According to r2SCAN+rVV10 + transition-state theory with a kT/h prefactor, a regular Si-O bond near the interface of nitrided SiO2 on Si(001) (0.9 Å into the amorphous SiO2 from interface 1, total charge 0, reaction: among the atoms of Si-O + H2, a step that breaks H-H and forms Si-H and O-H) (remark: one path at one site in one model; a more direct path may be much lower; a higher saddle may be missing; not checked against measurements) has a base-10 logarithm of the zero-point-corrected forward rate in s⁻¹ at 125 °C of -26.8, a base-10 logarithm of the zero-point-corrected forward rate in s⁻¹ at 400 °C of -10.3, a log10 of the backward rate constant in s⁻¹, including ZPE correction, at 125 °C of 5.5 and a log10 of the backward rate constant in s⁻¹, including ZPE correction, at 400 °C of 8.8.